Calculated properties

vdW-DF2 run on Mg2Pd3Sb, (11-20)-oriented film, about 9 Å thick (on the ordered crystal's own axes) finished: theoretical band-gap energy = 0.00 eV
r2SCAN run on Ti2Au [I4/mmm], neutral missing gold atom, 27-atom cell finished: average displacement of first-nearest-neighbor atoms away from the defect site = -0.030 Å, maximum host-atom displacement Δr_max = 0.050 Å
PBEsol run on ScFe5Ga7 [Cm], neutral scandium on the gallium site (next to 5 Fe, 5 Ga and 2 Sc), 26-atom cell finished: D(E) averaged from about 0.4 eV below to about 0.4 eV above E_F = 0.625 states/eV per atom, spin polarization near the Fermi level = -16.46 %, total magnetic moment per cell = 15.46 Bohr magnetons, maximum local spin moment = 2.109 Bohr magnetons
HSE06 run on SrAgVTe3 [P21/m] finished: maximum local spin moment = 2.205 Bohr magnetons
PBEsol run on La3FeAu(010) surface [C2/m], 3.8 Å film finished: magnetic moment per atom = 0.00 μB/atom
r²SCAN+D3(BJ) run on Sc3Rh [Pnma] finished: volume per atom = 20.9 Å³/atom
vdW-DF2 run on Sc2TiGa9 [P4/mmm], silicon substitutional on gallium (site 4 of 4), 1 in 18 finished: D(E) averaged from about 0.4 eV below to about 0.4 eV above E_F = 0.439 states/eV per atom
rev-vdW-DF2 run on SnO [Pca21], sheet, 2 layers finished: CBM effective mass = 0.56 mₑ
MACE-MPA-0 (machine-learned potential) run on Ti4RuPd [P4/mmm] finished: frequency of the lowest Γ-point optical mode (negative values denote imaginary frequencies) = 91.68 cm⁻¹
HSE06 run on Mg2Zn2Se3Te [Cm] finished: theoretical min. direct gap = 2.401 eV, directional harmonic mean hole mass ⟨1/m_h*⟩⁻¹ = 0.386 mₑ
PBEsol run on Li3LuBr6 [C2], neutral missing bromine atom (site 2 of 3), 30-atom cell, from the pure elements finished: E_f = 4.15 eV
PBEsol run on Ca4YSe5 [I4/m], (110) surface, 13.0 Å film finished: surface formation energy = 0.69 J m⁻²
PBEsol run on Ti6AlCdP [P-62c] finished: D(E) averaged from about 0.4 eV below to about 0.4 eV above E_F = 1.170 states/eV per atom, mixing energy relative to Ti6Cd2P and Ti6Al2P in the P-62m structure = 11.69 meV per atom
r²SCAN+rVV10 run on MnPt7Si2(100) surface [I4/mmm], 5.9 Å film (remark: not the ground state) finished: D(E) averaged from about 0.2 eV below to about 0.2 eV above E_F = 0.542 states/eV per atom, spin polarization near the Fermi level = 1.54 %, maximum local spin moment = 4.383 Bohr magnetons
HSE06 run on AuAg4In(100) surface [C2/m], 4.3 Å film (remark: doubtful) finished: D(E) averaged from about 0.2 eV below to about 0.2 eV above E_F = 0.291 states/eV per atom
HSE06 run on MgCd5Hg2Se8 [Cm] finished: directional harmonic mean hole mass ⟨1/m_h*⟩⁻¹ = 0.230 mₑ, mixing energy relative to Cd3HgSe4 and Mg3HgSe4 in the R3m structure = 0.630 meV per atom
HSE06 run on CaPtAuAl2(100) surface [P4/nmm], 4.3 Å film (remark: doubtful: it includes the strain energy of another functional's geometry) finished: surface formation energy = 1.03 J m⁻²
r2SCAN run on TiNb5Ge2 [Amm2] finished: volume per atom = 16.9 Å³/atom
HISS run on Y2NiZn7 [P-4m2], neutral native zinc interstitial, 30-atom cell finished: D(E) averaged from about 0.4 eV below to about 0.4 eV above E_F = 0.406 states/eV per atom
r2SCAN run on Mg4Au3In [R-3m], manganese substitutional on magnesium (next to 5 Au, 3 In and 6 Mg), 25% Mn finished: D(E) averaged from about 0.4 eV below to about 0.4 eV above E_F = 0.315 states/eV per atom, spin polarization near the Fermi level = -12.96 %, total magnetic moment per cell = 4.065 Bohr magnetons, maximum local spin moment = 4.177 Bohr magnetons
PET-OMAD-S (machine-learned potential) run on GaAl6NP6 [Cm], Mg substituting for Al (site 2 of 6), 1 in 18 finished: substitutional energy = 1.07 eV
PBEsol run on TaVCo [P4/nbm] finished: D(E) averaged from about 0.4 eV below to about 0.4 eV above E_F = 1.092 states/eV per atom
HISS run on InAlSe2 [Cc], (010) surface, 13.0 Å film finished: electron affinity = 3.66 eV
r²SCAN+D3(BJ)-ATM run on YPd2Ga [Pnma] finished: D(E) averaged from about 0.4 eV below to about 0.4 eV above E_F = 0.479 states/eV per atom